With r²SCAN, we obtain for the neutral Va_Ta defect in Ta2RhC [R-3m, no. 166] (28-atom cell, chemical potentials of the pure elements) a formation energy of 3.5 eV.

With SevenNet-l3i5 (machine-learned potential), we obtain for a neutral O interstitial in AuSnSb2 [I-42d] (32-atom cell, from the pure elements) a formation energy of -1.5 eV.